DFT results

| formula | space group | system | theory | remark | result |
|---|---|---|---|---|---|
| AlB5N6 | Amm2 | - | HSE06 | - | calculated band gap 3.8 eV |
| hexagonal ordered W0.5Mo0.5Te2 | P-6m2 | - | rev-vdW-DF2 | - | volume 25 Å³ per atom |
| Al2AsSb | P3m1 | -1% biaxial strain in the (0001) plane | PET-OMAD-S (machine-learned potential) | - | volume 26 Å³ per atom |
| orthorhombic Pt2Fe5Cu | Cmmm | - | PBE | - | net moment 1.8 μB per atom |
| wurtzite ZnSe | P63mc | +2.4% biaxial strain in the (10-10) plane, other dimensions held | PET-OMAD-S (machine-learned potential) | - | energy relative to the unstrained cell 10.96 meV/atom; mean in-plane stress, positive in tension 3.095 GPa |
| hexagonal ReWS4 | P-6m2 | at 1 GPa | rev-vdW-DF2 | - | density of states within about 0.2 eV of the Fermi level 0.586 states/eV per atom; spin polarisation near the Fermi level 7.58 %; largest spin moment on one atom 0.207 μB |
| orthorhombic ordered Ca0.5Sr0.5ZrO3 | Pmm2 | - | PBE | - | volume 15 Å³ per atom |
| Hf2VCN2 | P3m1 | - | PBE | - | calculated band gap 0.0 eV |
| HgSbSeS2 | - | sheet, +3.2% biaxial strain in its plane | PBEsol | - | mean distance to the nearest neighbour 2.415 Å; height between the outermost atoms 5.268 Å; shortest distance from S to its first shell of neighbours 2.359 Å |
| trigonal In5CdLi6 | P3m1 | under biaxial strain of -2.4% in the (0001) plane | PBE | doubtful | density of states within about 0.4 eV of the Fermi level 0.134 states/eV per atom |
| cubic Mn2IrFe | Fm-3m | under uniaxial strain of +1% in the [001] direction | PBE | - | net moment 1.8 μB per atom |
| Mo2SSe3 | - | sheet, +1.6% biaxial strain in its plane | GFN1-xTB (tight binding) | - | mean electron mass 0.56 electron masses |